Crystal  Symmetry  Theory  Remark  Result
NPtV₂  R3̄m, #166  r²SCAN  -  sizes of spin moments (with spin-orbit coupling, V) 0.58 μB
Ce₂H₄P  R3̄m, #166  r²SCAN  -  nearest neighbours (Ce–H) 2.27 Å; nearest neighbours (H–H) 2.38 Å; nearest neighbours (P–H) 2.87 Å
AlCaIr₂Ta  I4̄m2, #119  r²SCAN  -  resistivity times mean free path along worst axis 16.1 ×10⁻¹⁶ Ω m²
CsS₄SiTm  P2₁2₁2₁, #19  r2SCAN+rVV10 shifted to the HSE06 gap  4f levels left out  onset of direct absorption at 1 per μm 4.25 eV; calculated onset above band gap 0.25 eV; onset of direct absorption at 10 per μm 4.65 eV; direct absorption at 589 nm 0.00 per μm; efficiency of an ideal solar cell 0.5 μm thick by direct absorption 0.0 %
La₃S₄Y  C2/m, #12  r²SCAN  -  interband ε2 (0.5 eV) 21; interband ε2 (0.75 eV) 7.2; interband ε2 (1 eV) 3.6; interband ε2 (1.25 eV) 2.2; interband ε2 (1.5 eV) 1.9; interband ε2 (2 eV) 1.8
La₂Ni₄P₃Zn  P4̄m2, #115  r²SCAN  -  states at the Fermi level 0.56 per eV per atom
CoO₅SrTa  C2/c, #15  r2SCAN+U  -  gap slope with pressure 8.4 meV/GPa; calculated gap slope with log volume -0.86 eV; calculated least direct gap slope with log volume -0.39 eV; log moment slope with log volume 0.01; hydrostatic bulk modulus 103 GPa
Mg4Ag2Al  R-3m  r²SCAN  -  colour CIELAB (L*) 91; colour CIELAB (a*) -1; colour CIELAB (b*) 1; colour CIELAB (C*) 2
Mn₃O₁₃P₃Zn  P2₁/m, #11  r2SCAN+U shifted to the HSE06 gap  -  refractive index at long wavelengths 1.89; electronic permittivity 3.56; refractive index at 589 nm 2.02; birefringence at long wavelengths 0.233; birefringence at 589 nm 0.371; onset of direct absorption at 1 per μm 2.57 eV
Cl₂CuO₂Pb₂  I4/mmm, #139  r2SCAN+U+rVV10  -  nearest neighbours (Cu–O) 1.99 Å; nearest neighbours (Pb–O) 2.61 Å; nearest neighbours (Cu–Cl) 2.85 Å
Mg14ZnVO16  P4/mmm  r2SCAN+U  -  largest spin moment within a sphere 2.19 μB
Mg₅Sn₂  Cmcm, #63  r²SCAN  -  reflectance (450 nm) 71 %; reflectance (550 nm) 67 %; reflectance (633 nm) 64 %; reflectance (650 nm) 63 %
Mg₂Pt₂Sn  Immm, #71  r²SCAN  -  mean Bader charge (Mg) 1.62 e; mean Bader charge (Pt) -1.76 e; mean Bader charge (Sn) 0.28 e
Co₄Pd₂Pt  Cmmm, #65  r²SCAN  -  nearest neighbours (Co–Co) 2.45 Å; nearest neighbours (Co–Pd) 2.62 Å; nearest neighbours (Pt–Pt) 2.64 Å
Al₆ScZr₂  P6/mmm, #191  r²SCAN  -  wavelength (dip in reflectance) 520 nm; reflectance (dip in reflectance) 46 %
Ba3TlBr  P21/m  r2SCAN+rVV10  -  elastic constant (C11) 24.2 GPa; elastic constant (C12) 19.5 GPa; elastic constant (C13) 8.1 GPa; elastic constant (C22) 30.7 GPa; elastic constant (C23) 13.0 GPa; elastic constant (C33) 23.7 GPa